{"formula": "fcc-Rh(111)/B/fcc-Rh(111) with an interfacial B areal density of 3.6 nm⁻²", "case": "layers listed bottom to top, parallel close-packed rows, the two electrodes aligned", "xc": "RPBE", "remark": "the same calculation in r2SCAN missed its lab check; an idealized interface", "work of separation (at the weakest cut) [J/m²]": 3.52}
{"formula": "an adlayer of atomic C on Ir(111)", "case": "1.03 nm² cell", "xc": "rev-vdW-DF2", "remark": "a forced packing, past saturation; lies above a mixture of thinner and denser layers in rev-vdW-DF2", "work function (13.6 per nm²) [eV]": 6.25, "mean Bader charge per adsorbate (13.6 per nm²) [e]": -0.29}
{"formula": "Ta4N5", "sg": "I4/m", "case": "Ag on N's site, the lowest of the inequivalent sites", "xc": "optB86b-vdW on r²SCAN geometries", "remark": "not checked against measurements", "solution energy (against bulk Ag and N2) [eV]": 4.97}
{"formula": "GaAs", "case": "substitutional Si impurity at the Ga site next to a substitutional O impurity at the As site (Si_Ga–O_As), charge +2, atom: Ga with 1 O at 1.99 Å and 3 As at 2.45 to 2.56 Å, 2.0 Å from the defect", "xc": "r2SCAN", "Bader charge of Ga (ground state) [e]": 0.93, "change in the Bader charge of Ga (from the perfect crystal) [e]": 0.26}
{"formula": "decomposition of surface-bound SiBrN(CH3)2 to surface-bound N(CH3)2 and SiBr on silicon-terminated C54-TiSi2(111)", "xc": "optB88-vdW//rev-vdW-DF2", "remark": "not checked against measurements", "reaction energy (each species adsorbed separately) [eV]": 0.23}
{"formula": "gaseous RuClBr2", "case": "name: dibromochlororuthenium", "xc": "ωB97M-V without VV10//ωB97X-D3(BJ)", "remark": "not checked against measurements", "mean static electronic polarizability [Å³]": 15.3}
{"formula": "amorphous InGaZnO4 with a low mass density of 4.75 g cm⁻³", "case": "O atom (neighbours Zn at 1.85 Å (which has 3 O), Ga at 1.89 Å (4 O), In at 2.12 Å (3 O); 2.71 Å from the defect) at an O vacancy holding one H (charge +1; as H on metal; the missing O was bonded to 2 In and 1 Zn; nearest metals In at 2.1 Å, Zn at 2.5 Å, In at 2.6 Å, Zn at 2.9 Å and Zn at 3.7 Å)", "xc": "LAK ΔSCF on r²SCAN geometries", "remark": "not checked against measurements; a learned potential made the glass; without the cell's charged background, about 0.2 eV higher per unit of positive charge", "core-level O 1s binding-energy shift (relative to its element's mean in the defect-free film) [eV]": 0.40}
{"formula": "Ti2AlC", "sg": "P6_3/mmc", "case": "substitutional Co impurity at the C site (Co_C)", "xc": "r2SCAN", "remark": "not checked against measurements", "solution energy (against bulk Co and diamond) [eV]": 5.72}